DFT results

Rb₂PbRhCl₈ (P1̄, #2) by r²SCAN+rVV10 → nearest neighbours (Rh–Cl) 2.34 Å, nearest neighbours (Pb–Cl) 2.63 Å, nearest neighbours (Rb–Cl) 3.20 Å
Nb₅In₂ (C2/m, #12) by r²SCAN → nearest neighbours (Nb–Nb) 2.77 Å, nearest neighbours (Nb–In) 2.95 Å
KGdSeS (R3m, #160) by r²SCAN+rVV10 → nearest neighbours (Gd–S) 2.80 Å, nearest neighbours (Gd–Se) 2.89 Å, nearest neighbours (K–S) 3.20 Å
Y₁₂Cu₆Ga (Im3̄, #204) by r²SCAN → nearest neighbours (Cu–Cu) 2.43 Å, nearest neighbours (Y–Cu) 2.73 Å, nearest neighbours (Y–Ga) 3.45 Å